Computed values

r2SCAN+rVV10 run on Ge(100)-(2×1) surface with one OH and one H per dimer (all OH on the same side of the dimer row), etch step (*Ge)2(*GeH)Ge(OH) + HBr(g) → (*Ge)2(*GeH)GeBr + H2O(g) (HBr replacing OH), reactive Ge, pre-reaction bond lengths O 1.80, Ge 2.44, Ge 2.45, Ge 2.52 Å, 1.80 Å bond broken, 1.28 nm² supercell finished: length of the new Ge-Br bond in the product = 2.36 Å